a single Re adatom on bare α-quartz SiO2(0001), closed by siloxane bridges by HSE06+D3(BJ)//r2SCAN+rVV10 (remark: the same calculation in r2SCAN+rVV10 missed its lab check on metal adatoms; the adatom is metastable, as it's lower once it enters or rearranges the surface) → atomic adsorption energy with respect to the isolated atom (negative means binding) -0.350 eV
ordered AlSb₀.₅As₀.₅ (No. 115), point defect Ba_Al, an ordered alloy by HSE06 hybrid DFT (remark: spin-orbit coupling matters here, and is left out; a charge may not be stable; not checked against measurements) → donor level (1+/0) above Ev 0.10 eV, donor ionization energy (1+/0) 1.24 eV